formula, space group, system, functional, remark, result
ZnInGaO4, R3m, "Sc at the Ga position, ordered supercell, charge state 0, isotropic average", HSE06 (partly with r²SCAN force constants) + T-matrix and Boltzmann transport, "the same calculation in r2SCAN missed its lab check; the real, disordered material conducts heat much less well", threshold defect concentration (lowering the lattice thermal conductivity at 300 K by 10%) 5.8e+20 cm⁻³
3C-SiC, F-43m, "Pb on C's site, neutral", HSE06 (partly with r²SCAN force constants) + T-matrix and Boltzmann transport, the same calculation in r2SCAN missed its lab check, threshold defect concentration (lowering the lattice thermal conductivity at 300 K by 10%) 1.9e+18 cm⁻³; threshold defect concentration (lowering the lattice thermal conductivity at 300 K by 50%) 3e+19 cm⁻³
zinc blende InP, F-43m, "Co at the In position, q = -1, 3 unpaired spins, without phonon-carrier scattering", r²SCAN + T-matrix and Boltzmann transport, this method missed its lab check on dopants that give free carriers; the defect's scattering is probably a little low; leaves out scattering by the defect's spin or reorientation, threshold defect concentration (lowering the lattice thermal conductivity at 300 K by 10%) 1e+19 cm⁻³; threshold defect concentration (lowering the lattice thermal conductivity at 300 K by 50%) 1.4e+20 cm⁻³
zinc-blende GaAs, F-43m, "Pt on Ga's site, charge -1, no free-carrier scattering", HSE06 (partly with r²SCAN force constants) + T-matrix and Boltzmann transport, "the same calculation in r2SCAN missed its lab check on dopants that give free carriers; the defect's scattering is probably a little low; rough, as its electronic state depends on the k-points; the force constants are rough", threshold defect concentration (lowering the lattice thermal conductivity at 300 K by 10%) 3.5e+18 cm⁻³; threshold defect concentration (lowering the lattice thermal conductivity at 300 K by 50%) 6.2e+19 cm⁻³
beta-Si3N4, -, "Ge at the Si position, defect charge -2, off-center Ge resembling an interstitial next to a vacancy, scattering by free carriers excluded, mean over crystal directions", HSE06 (partly with r²SCAN force constants) + T-matrix and Boltzmann transport, the same calculation in r2SCAN missed its lab check on dopants that give free carriers; the defect's scattering is probably a little low; may not be converged in the phonon mesh; this method makes the pure crystal's conductivity far too high; a defect's relative effect may be much too large, threshold defect concentration (lowering the lattice thermal conductivity at 300 K by 10%) 3.2e+18 cm⁻³; threshold defect concentration (lowering the lattice thermal conductivity at 300 K by 50%) 5e+19 cm⁻³
C, Fd-3m, "substitutional B atom, -1 charge state, excluding phonon scattering by free carriers", HSE06 (partly with r²SCAN force constants) + T-matrix and Boltzmann transport, the same calculation in r2SCAN missed its lab check on dopants that give free carriers, threshold defect concentration (lowering the lattice thermal conductivity at 300 K by 10%) 7.7e+19 cm⁻³
bixbyite In2O3, -, "Ta at the In position, C2 site of the In sublattice, net charge +2, ignoring scattering by free electrons and holes", HSE06 (partly with r²SCAN force constants) + T-matrix and Boltzmann transport, the same calculation in r2SCAN missed its lab check on dopants that give free carriers; the defect's scattering is probably a little low, threshold defect concentration (lowering the lattice thermal conductivity at 300 K by 10%) 1e+20 cm⁻³
wurtzite GaN, P63mc, "Ta at the Ga position, direction-averaged, defect charge +2, carrier-phonon scattering not included", r²SCAN + T-matrix and Boltzmann transport, this method missed its lab check on dopants that give free carriers; the defect's scattering is probably a little low, threshold defect concentration (lowering the lattice thermal conductivity at 300 K by 10%) 4.8e+18 cm⁻³; threshold defect concentration (lowering the lattice thermal conductivity at 300 K by 50%) 6.5e+19 cm⁻³
cubic BAs, F-43m, "Be on B's site, charge -1, no free-carrier scattering", PBEsol (partly with r²SCAN force constants) + T-matrix and Boltzmann transport, the same calculation in r2SCAN missed its lab check on dopants that give free carriers, threshold defect concentration (lowering the lattice thermal conductivity at 300 K by 10%) 1.8e+18 cm⁻³; threshold defect concentration (lowering the lattice thermal conductivity at 300 K by 50%) 2e+19 cm⁻³
BN, F-43m, "As in an interstitial position, -1 charge state, excluding phonon scattering by free carriers", r²SCAN + T-matrix and Boltzmann transport, this method missed its lab check on dopants that give free carriers; the defect's scattering is probably a little low, threshold defect concentration (lowering the lattice thermal conductivity at 300 K by 10%) 1.9e+18 cm⁻³; threshold defect concentration (lowering the lattice thermal conductivity at 300 K by 50%) 3.3e+19 cm⁻³
alpha-Al2O3, R-3c, "N at the O position, neutral spin-1/2 center, direction-averaged", HSE06 (partly with r²SCAN force constants) + T-matrix and Boltzmann transport, the same calculation in r2SCAN missed its lab check; leaves out scattering by the defect's spin or reorientation, threshold defect concentration (lowering the lattice thermal conductivity at 300 K by 10%) 4.7e+20 cm⁻³
beta-Ga2O3, C2/m, "Ge on Ga's site, tetrahedral Ga site, charge +1, no free-carrier scattering, averaged over directions", r²SCAN + T-matrix and Boltzmann transport, this method missed its lab check on dopants that give free carriers; the defect's scattering is probably a little low, threshold defect concentration (lowering the lattice thermal conductivity at 300 K by 10%) 3.7e+20 cm⁻³
zinc blende GaP, -, "Ge at the Ga position, +1 charge state, excluding phonon scattering by free carriers", PBEsol (partly with r²SCAN force constants) + T-matrix and Boltzmann transport, the same calculation in r2SCAN missed its lab check on dopants that give free carriers; the defect's scattering is probably a little low, threshold defect concentration (lowering the lattice thermal conductivity at 300 K by 10%) 1.2e+20 cm⁻³
wurtzite AlN, -, "H in an interstitial position, direction-averaged, defect charge +1, carrier-phonon scattering not included", PBEsol (partly with r²SCAN force constants) + T-matrix and Boltzmann transport, "the same calculation in r2SCAN missed its lab check on dopants that give free carriers; the defect's scattering is probably a little low; rough, as an atom is too loosely held to be harmonic", threshold defect concentration (lowering the lattice thermal conductivity at 300 K by 10%) 1.8e+18 cm⁻³; threshold defect concentration (lowering the lattice thermal conductivity at 300 K by 50%) 4.7e+19 cm⁻³
zinc blende Ge0.5Si0.5, F-43m, "Mn at the Ge position, chemically ordered model, uncharged defect, 3 unpaired e⁻", HSE06 (partly with r²SCAN force constants) + T-matrix and Boltzmann transport, "the same calculation in r2SCAN missed its lab check; leaves out scattering by the defect's spin or reorientation; rough, as its electronic state depends on the k-points; the real, disordered material conducts heat much less well", threshold defect concentration (lowering the lattice thermal conductivity at 300 K by 10%) 6.1e+17 cm⁻³; threshold defect concentration (lowering the lattice thermal conductivity at 300 K by 50%) 1.5e+19 cm⁻³